DFT results

DFT-r2SCAN gives Ga4SeSTe4 (space group Cm) an incompressibility of 27 GPa.

BEEF-vdW gives the V-Mo compound V3Mo8 (space group C2/m) an electronic density of states near the Fermi level (within about 0.4 eV) of 0.595 states/eV per atom.

DFT-PBEsol gives the (100) facet of zirconium cobalt germanide ZrCoGe (space group P4/nmm) (3.8 Å film) a work function Φ of 4.3 eV.

DFT-PBEsol gives a film, in (100) orientation, of VGeSb (about 7 Å thick (on the ordered crystal's own axes), with Ta for the outermost V) a mean NN distance of 2.659 Å, a thickness between the outermost atoms of 5.668 Å and a nearest-neighbor distance between a substituted site and the rest of the film of 2.575 Å.

DFT-HSE06 predicts that the (11-20) facet of cesium strontium bismuth bromide CsSrBiBr6 (space group P312) (7.6 Å film) has a calculated min. direct gap of 4.396 eV.

r²SCAN-L gives Y5S6 (space group C2/m) an electronic density of states near the Fermi level (within about 0.4 eV) of 0.366 states/eV per atom.

PBEsol+DMFT gives Zn3CuS4 (space group P-43m) a long-time d-shell moment in the paramagnet (maximum over sites) of 0.050 μ_B, a largest instantaneous d-electron local moment of 0.458 μ_B and a QP mass enhancement of 1.024.

DFT-HSE06 predicts that the (100) surface of ZrGaSe (space group P4/nmm) (7.3 Å film) (remark: doubtful: it includes the strain energy of another functional's geometry) has an E_surf of 1.4 J m-2.

DFT-PBEsol predicts that Mg2ZnHgSi4As8 (space group Pm) has a transverse sound velocity vt of the polycrystalline aggregate of 2.205 km s⁻¹ and a Debye temperature from elastic constants of 258.0 K.

DFT-PBEsol predicts that the manganese iron silicide MnFe2Si (space group Fm-3m) has a cell length a of 5.520 Å, a mass per unit volume of 7.691 g/cc, a mean NN distance of 2.390 Å and a mean Si–neighbor distance (8 nearest neighbors) of 2.390 Å. Experimentally, it has a = 5.663 Å (L21, 298 K).

r²SCAN+SOC gives the (100) surface of YbNi2Si2 (space group I4/mmm) (3.9 Å film) (remark: doubtful: it includes the strain energy of another functional's geometry) an E_surf of 1.7 J m-2.

DFT-r2SCAN gives the (001) facet of Ag-Zn-Ga compound Ag4Zn2Ga5 (space group C2/m) (18.9 Å film) a work function Φ of 4.4 eV.

HSEsol gives a 2D form of Th2S2SeH2 (space group R-3m) (1 layer) an electron band mass of 0.53 m0.

PET-OMat-S (machine-learned potential) predicts that the Sc-Pd-Ag compound Sc3PdAg2 (space group P4/mmm) has an elastic stiffness constant C44 of 42.77 GPa, a VRH Poisson's ratio of 0.356, a longitudinal sound velocity vl (polycrystalline) of 4.364 km s⁻¹, a transverse sound velocity vt of the polycrystalline aggregate of 2.065 km s⁻¹ and a Debye temperature from elastic constants of 256.4 K.

optB88-vdW predicts that Ga incorporated on the Al sublattice (5-fold site) in ordered BaIn2.5Al1.5 (space group C222) (1 in 9) (remark: doubtful: it includes the strain energy of another functional's geometry) has a substitutional energy of -0.1 eV.

r²SCAN+SOC predicts that the (100) facet of ordered Ta0.125Nb0.875 (space group I4/mmm) (9.2 Å film) (remark: doubtful: it includes the strain energy of another functional's geometry) has an E_surf of 2.3 J m-2.